Crystal  Space group  Case  Method  Remark  Result
benitoite-type BaSi$_4$O$_9$  -  B atom occupying a Si lattice site (B$_{Si}$) (6-fold site), 1 of 8 replaced  HSE06  doubtful: it includes the strain energy of another functional's geometry  energy of substitution 5.39 eV
InAl$_4$As$_2$Sb$_3$  Cm  -  HSE12  -  theoretical direct gap E$_g$,dir 1.809 eV